| formula | symmetry | theory | E_form [eV/atom] | observed |
|---|---|---|---|---|
| dihafnium nitride | Pnnm, no. 58 | r2SCAN meta-GGA | -1.4 | - |
| Ca4Mg3 | I4/mmm, no. 139 | r2SCAN meta-GGA | -0.1 | - |
| Ag2GaAlO4 | P2/c, no. 13 | r2SCAN meta-GGA | -1.8 | - |
| cadmium monoxide | Fm-3m, no. 225 | r2SCANh | -1.2 | formation enthalpy -61.5 kcal/mol (monteponite, 298 K) |
| Sc6AsSe3 | P21/m, no. 11 | r2SCAN meta-GGA | -1.4 | - |
| YAlSi | Cmcm, no. 63 | r2SCAN meta-GGA | -0.7 | - |
| K4CdAs2 | R-3m | HSE06 hybrid DFT | -0.5 | - |
| BiSbTe2S | R3m, no. 160 | r2SCAN+D4 | -0.3 | - |